{"compound": "Cu(111) (clean surface)", "system": "ordered monolayer of the carboxylic acid C12H24O2 (R-COOH → RCOO* + ½ H2, R = undecyl), 4.55 molecules/nm², 1 per cell", "method": "rev-vdW-DF2", "remark": "this kind of calculation missed its lab check; such tilts were far too large", "tilt angle of the tails relative to the surface normal [°]": 38}